Formula & Space group & System & Functional & Remark & Result \\
\hline
gaseous CrCp(CO)2(NO) & - & name: dicarbonyl(cyclopentadienyl)(nitrosyl)chromium & B2GP-PLYP-D3(BJ)//ωB97X-D3(BJ) & not checked against measurements & VDE of the anion 1.96 eV \\
Si0.5Ge0.5(100), with OH on each dimer's Si and H on its Ge, on alternate sides of the row & - & band of the rock of CH3 bonded to Si (the 3rd highest in wavenumber of 3 such; one mode per cell) at the reacting site after the step O-H* + SiMe3(NMe2) → O-SiMe3* + HNMe2, 1.2 nm² cell & rev-vdW-DF2 & not checked against measurements; one random arrangement of the alloy; the product may have lower forms & IR intensity per cell with the field normal to the surface 0.0 km/mol \\
wurtzite gallium mononitride & - & Fe–Sc complex (Fe$_{Ga}$–Sc$_{Ga}$), charge 0, spin 5/2, about C1 symmetry, nucleus: Fe with 4 N at 1.94 to 1.97 Å, part of the defect and with the most spin & PBEsol on HSE06 geometries & - & spin density integrated over the atom's Voronoi cell 3.799 electrons \\
Mo(acac)3 adsorbed on Mo(110) precovered with 3.4 C2H5 per nm² & - & 1.75 nm² cell, acac: acetylacetonate & RPBE//rev-vdW-DF2 & the same calculation in rev-vdW-DF2 missed its lab check on clean surfaces & energy of adsorption (negative = exothermic) 2.16 eV; adsorption energy penalty vs. the clean surface (positive = weaker binding) 4.15 eV \\
a-InZnO (In:Zn = 1:2) & - & O atom (of a hydroxyl; neighbours Zn at 1.88 Å (which has 4 O), In at 2.13 Å (5 O); H at 1.016 Å; 1.02 Å from the defect) at interstitial H (charge +1; as a hydroxyl; nearest metals Zn at 2.3 Å, In at 2.7 Å, Zn at 2.8 Å, In at 2.9 Å and Zn at 3.0 Å) & DFT (r2SCAN) & not checked against measurements; a learned potential made the glass; includes a lasting rearrangement of the glass; without the cell's charged background, about 0.2 eV higher per unit of positive charge; with the core hole its sign may differ & initial-state chemical shift of the O 1s binding energy from its mean in the defect-free film 0.34 eV; change in the atom's initial-state O 1s binding energy on introducing the defect 0.68 eV \\
amorphous In-Ga-Zn oxide (In:Ga:Zn = 3:1:1) & - & O atom (bonded to 3 In and 1 Zn; 3.98 Å from the defect) at interstitial H (charge +1; as a hydroxyl; nearest metals Zn at 2.4 Å, In at 2.6 Å, In at 2.7 Å, In at 2.8 Å and In at 3.4 Å) & HSE06 on r²SCAN geometries & such values missed their lab check; a learned potential made the glass & electric quadrupole coupling constant C_Q of the O-17 nucleus -2.16 MHz \\
W(C6H6)2 adsorbed on W(110) & - & - & rev-vdW-DF2 & this method missed its lab check on binding energies & Gibbs adsorption energy within the harmonic approximation at 400 °C and 10 Pa -0.25 eV \\
otherwise H-saturated Si(001)(2×1) containing rebonded SB steps & - & reaction GeCl4(g) → GeCl3* + Cl* (dissociative adsorption) at the two atoms of the upper terrace's last dimer (bare Si and bare Si), surface supercell of 4.73 nm² & transition-state theory on RPBE//r²SCAN+rVV10 & r2SCAN+rVV10 missed its lab check on barriers & log10 of the gas-surface reaction rate in s⁻¹ per free site at a reactant gas pressure of 1 Torr and 400 °C -2.3; log10 of the gas-surface reaction rate in s⁻¹ per free site at a reactant gas pressure of 1 Torr and 600 °C -1.3; log10 of the gas-surface reaction rate in s⁻¹ per free site at a reactant gas pressure of 1 Torr and 800 °C -0.7; log10 of the gas-surface reaction rate in s⁻¹ per free site at a reactant gas pressure of 1 Torr and 1000 °C -0.2 \\
diamond(111), with one H on each top C atom, after replacing 18.3 H per nm² by F & - & reaction H(surface) + 1/2 F2(g) → F(surface) + 1/2 H2(g), cell area 0.88 nm² & HSE06//r²SCAN+rVV10 & r2SCAN+rVV10 missed its lab check on metals & ΔE$_{r}$ averaged over coverage from 0 to this value -1.54 eV \\
short-circuited TiN(111)/Hf$_{0.5}$Zr$_{0.5}$O$_{2}$(001)/TiN(111) capacitor with a polar Pca2_1 film and Ti-terminated electrodes & - & 8 cation planes thick, ordered alloy, rock-salt TiN strained to fit the film, abrupt single-domain model, polarization counted from cubic fluorite, with 1/2 O removed and 1/2 F added for each outermost cation at its top interface, polarized away from the top interface & r²SCAN+rVV10 & not checked against measurements; the film became distorted at an interface; the reference film became distorted at an interface; includes any change in the interface's reconstruction & energy change from the stoichiometric interface (relative to O2 and F2 at 0 K, uncorrected) 0.95 eV per O replaced \\
metal-ferroelectric-metal stack of (111)-oriented Pca2_1 Hf$_{0.5}$Zr$_{0.5}$O$_{2}$ and Rh(111) electrodes at zero bias & - & 6 cation planes thick, ordered alloy, fcc Rh strained to fit the film, abrupt single-domain model, polarization counted from cubic fluorite, with 1/2 O removed for each outermost cation at its top interface, polarized toward the top interface & LDA on r²SCAN+rVV10 geometries & not checked against measurements & internal electric field along the film normal (positive along the polarization) -0.8 MV/cm \\
a-InZnO (In:Zn = 1:3) & - & Zn atom (bonded to 4 O at 1.91 to 2.03 Å), quenched, defect-free, sample ID 7 & HSE06 on r²SCAN geometries & such values missed their lab check; a learned potential made the glass & electric quadrupole interaction constant C_Q(⁶⁷Zn) -16.7 MHz \\
*Al(C₂H₅)Cl₂ → *AlCl₂ + *C₂H₅ on the Al-terminated (101̄1) facet of Ni₂Al₃ & - & - & RPBE//rev-vdW-DF2 & this method puts whole depositions too far uphill & Δ$_{r}$E for separately adsorbed species 0.18 eV \\
V(N(CH$_{3}$)$_{2}$)4 + AlH$_{3}$ → VH(N(CH$_{3}$)$_{2}$)3 + AlH$_{2}$(N(CH$_{3}$)$_{2}$) (gas phase) & - & - & PW6B95-D3(BJ)//ωB97X-D3(BJ) & not checked against measurements & enthalpy of reaction at 298 K -0.4 kJ mol⁻¹ \\
aqueous cleavage of the Si-Si bond of Si(OH)3-SiH2PH2 (a cluster model of phosphorus-doped silicon) by water & - & associative reaction in pure water with 3 more waters included explicitly & ωB97M-V/SMD//B3LYP-D4 & this method missed its lab check & free energy of the pre-reaction complex with respect to the isolated reactants at 25 °C 11.9 kJ mol⁻¹; G(first intermediate, adduct) − G(separated reactants) at 25 °C 54.3 kJ mol⁻¹; ΔG(TS2) vs. separated reactants (Si-Si breaks, H transfer, 25 °C) 94.5 kJ mol⁻¹; relative Gibbs energy ΔG of INT2 (bond cleaved, incoming group bound to the central atom, 25 °C, separated reactants as zero) 67.5 kJ mol⁻¹; ΔG$_{PC}$ relative to isolated reactants (T = 25 °C) -96.4 kJ mol⁻¹ \\
missing N atom near the interface of a HfO$_{2}$ film on GaN(0001) & - & 1.5 Å into the GaN from interface 1, the Ga face, (0001), of GaN against HfO2, at a site bonded to 4 Ga, Fermi level at the VBM of GaN, against N2 molecules & DFT (r2SCAN) & one site in one model; not converged with the cell's size; not checked against measurements & formation energy of the -2 charge state 9.19 eV; formation energy of the -3 charge state 12.34 eV \\
hydrogen interstitial (H_i) in amorphous In-Sb oxide with In:Sb = 5:1 & - & Fermi energy at E$_{C}$, chemical potential set by ½H$_{2}$ & HISS & a learned potential made the glass; not checked against measurements & σ of the defect formation energy E^f over all sampled sites for q = +1 0.28 eV; standard deviation of the formation energy over sites in charge state -1 (only hydride configurations counted for charge -1) 0.25 eV \\
wurtzite AlN with 37.5% Mg and 12.5% W on the cation sublattice & - & fully relaxed Al$_{24}$Mg$_{18}$W$_{6}$N$_{48}$ supercell, one special quasi-random structure & HSE06 on r²SCAN+rVV10 geometries & this method missed its lab check & theoretical E$_{g}$ (counting any defect levels) 0.88 eV \\
BeCu & #221 & stretched along [111], otherwise unconstrained & DFT (r2SCAN) & - & strain energy at 1% tensile strain 1.0 meV/atom; strain energy at 2.5% tensile strain 5.7 meV/atom; strain energy at 5% tensile strain 20.9 meV/atom; strain energy at 7.5% tensile strain 43.5 meV/atom; strain energy at 10% tensile strain 71.6 meV/atom \\
hafnium zirconate & #7 & Sr-for-Hf substitution (Sr$_{Hf}$), polar orthorhombic phase, Hf and Zr in alternate (001) planes, charge -1, spin 1/2, about C1 symmetry, nucleus: Hf with 7 O at 2.03 to 2.26 Å, 2.08 Å from the atom with the most spin & DD-PBE0 on HSE06 geometries & this charge is never the stable one; the isotropic part lacks core polarization & ¹⁷⁷Hf Fermi contact hyperfine interaction -24.4 MHz; dipolar ¹⁷⁷Hf hyperfine coupling constant T (A∥ = a$_{iso}$ + 2T) -0.79 MHz \\
splitting of adsorbed BHN(C(CH$_{3}$)(NCH$_{3}$))(CH$_{3}$) into surface-bound BH and N,N'-dimethylacetamidinate fragments on the (10$\bar{1}$1) face of ruthenium & - & Me-amd: N,N'-dimethylacetamidinate & rev-vdW-DF2 & - & breaking B-N bond distance at the TS 2.12 Å; imaginary frequency of the transition state (magnitude, rigid slab) 233 cm-1; net atomic Bader charges summed over the adsorbate in the transition state -0.42 e; zero-point vibrational energy correction to the forward reaction barrier -0.03 eV \\
a-Si$_{3}$N$_{4}$ surface at coverages of 4.3 nm⁻² for NH$_{2}$ and 4.3 nm⁻² for NH & - & etch step (*N)2SiF2 + HF(g) → (*N)SiF3 + *NH (HF breaking the Si-N back bond, with a neighbouring group of the surface as the proton's relay; once the site has reacted with 1 HF), site: Si, initial bonds: F 1.59 Å, F 1.60 Å, N 1.72 Å, N 1.73 Å, bond broken: 1.73 Å, cell area: 1.16 nm² & RPBE//r²SCAN+rVV10 & not checked against measurements; its edge-sharing tetrahedra may be unusually reactive; one patch of a glass that a learned potential made; one site of one small amorphous model; the surface is metastable, as it has a lower form & energy of reaction (infinitely separated reactants to product) -1.12 eV \\
AlAs$_{4}$In$_{3}$ & #215 & Mn-for-In substitution (Mn$_{In}$), ordered alloy & r²SCAN+rVV10 with HSE06 band edges & not converged with the cell's size; spin-orbit coupling matters here, and is left out; less sure for a partly filled d or f shell; this method missed its lab check & (0/-) defect level above the top of the valence band 0.31 eV; (0/-) defect level below the bottom of the conduction band 0.73 eV \\
HfO2 & Pca21 & La on Hf's site next to Y on Hf's site, in its lowest form at each charge & DFT (r2SCAN) & not checked against measurements & V$_{rel}$ (q = 0) 20.5 Å3; formation energy sensitivity to equibiaxial tensile strain in the (001) plane for the defect with charge 0, ∂E$_{form}$/∂ε -346 meV/%; strain coefficient of the formation energy for uniaxial stress along [100], tension positive, charge state q = 0 -112 meV/% \\
beta-gallia & #12 & Ca–vacancy complex (Ca$_{Ga}$–v$_{Ga}$), 4-fold O-coordinated Ga site (mean distance 1.84 Å) and 4-fold O-coordinated Ga site (mean distance 1.84 Å), total magnetic moment 4 μB for q = +2 and 3 μB for q = +1, metastable configuration for q = +1 & hybrid DFT (HSE06) & it has rearranged away from the named sites; one charge is never the lowest (negative U); the same atoms are lower as another defect; the spin is unsure; the host also self-traps holes; such energies were too low in their lab check & E$_{abs}$ for hole photoemission to the valence band from q = +2 (vertical) 2.02 eV \\
SiC & F-43m & P on C's site at the Si core of the 30° Shockley partial, Burgers vector 1/6⟨112⟩, line along ⟨110⟩, glide plane (111), core structure: glide set, with its core atoms paired along the line, one defect per 12.3 Å of line & dielectric-dependent r²SCAN hybrid on r²SCAN geometries & the same calculation in r2SCAN missed its lab check in Si & binding energy to the dislocation in charge state +1 (positive = attractive) 1.00 eV \\
rhombohedral LaAlO3 & R-3c & Fe on Al's site, net spin 4 μB at charge +1 and 5 μB at charge 0 & HISS & - & mass-weighted atomic displacement between the relaxed +1 and 0 charge states 2.08 amu^½ Å; largest single-atom relaxation between charge states +1 and 0 0.13 Å \\
OH(ads) on Ir(211) at a preadsorbed hfac coverage of 1.6 nm⁻² & - & 1.82 nm² cell, hfac: hexafluoroacetylacetonate & rev-vdW-DF2 & - & total net Bader charge summed over the adsorbate atoms -0.38 e; change in work function due to adsorption -0.07 eV; maximum harmonic vibrational wavenumber of the adsorbate 3580 cm-1 \\
cubic scandium(III) oxide & - & N–N complex (N$_{O}$–N$_{O}$), charge +3, C1 symmetry, atom: the other of the defect's two N, with 1 N and 3 Sc as neighbours & DFT (r2SCAN) & - & largest principal self-force constant with all other atoms frozen 94.3 eV/Å²; second-largest eigenvalue of the single-atom Hessian (all other atoms frozen) 8.96 eV/Å²; on-site force constant along the softest direction (all other atoms fixed) 2.30 eV/Å² \\
unfunctionalized AlN(10$\bar{1}$0) & - & ordered monolayer of the thiol C12H23F3S (R-SH → RS* + H*, R = 12,12,12-trifluorododecyl, H* on a surface anion), areal density 4.32 nm⁻², 2-molecule supercell & rev-vdW-DF2 & - & no. of gauche bonds in tails 0 per cell; mean number of surface anchoring bonds 1.5 per molecule; mean molecule–substrate sulfur–aluminum bond distance 2.40 Å \\
Ge(100)-(2×1), with one SH and one H on each dimer, and every SH on the same side of the row & - & recoil ejection of GeH from the surface, kick along the outward normal to the group GeH as a whole, which has 3 Ge-Ge bonds to the surface and whose Ge lies 2.34 Å below the highest atom, 1.28 nm² cell at 0 K, one trajectory after a recoil of 7.901 eV & r²SCAN molecular dynamics & - & ΔE$_{pot}$ at 126.38 fs 5.56 eV; ΔE$_{pot}$ at 156.99 fs 5.85 eV; ΔE$_{pot}$ at 190.96 fs 6.04 eV; ΔE$_{pot}$ at 228.43 fs 5.96 eV \\
MgO$_{2}$Zn & #26 & Ru-for-Mg substitution (Ru$_{Mg}$), ordered alloy, chemical potentials referenced to the elemental phases & hybrid DFT (HSE06) & a hybrid suits this metal reservoir poorly; not checked against measurements & formation energy with the Fermi level at midgap 5.43 eV; ground-state defect charge for E$_{F}$ − E$_{V}$ = E$_{g}$/2 1 e; ΔE$_{f}$(q = +3) with the Fermi energy at the VBM 1.44 eV; ΔE$_{f}$(q = +2) with the Fermi energy at the VBM 1.73 eV; ΔE$_{f}$(q = +1) with the Fermi energy at the VBM 3.50 eV; ΔE$_{f}$(q = 0) with the Fermi energy at the VBM 6.24 eV \\